Simulation summary

Calculations on the gas-phase reaction Ru3(CO)12 → Ru3(CO)11 + CO with optB88-vdW//PBE0-D3(BJ) (remark: the same calculation in ωB97M-V missed its lab check) yield a ΔH_r(T = 298 K) of 143.1 kJ/mol.
With ωB97M-V//ωB97X-D3(BJ), we obtain for the gas-phase oxidative addition IrCp(CO) + SiH2Cl2 → IrH(SiHCl2)Cp(CO) (remark: this method missed its lab check on transition metals' reaction enthalpies; strong spin-orbit coupling is left out) a ΔH_r(T = 298 K) of -324.0 kJ/mol, a reaction Gibbs free energy (T = 100 °C, p = 1 bar) of -252.1 kJ/mol, a reaction Gibbs free energy (T = 200 °C, p = 1 bar) of -232.0 kJ/mol, a reaction Gibbs free energy (T = 300 °C, p = 1 bar) of -212.0 kJ/mol and a reaction Gibbs free energy (T = 400 °C, p = 1 bar) of -192.1 kJ/mol.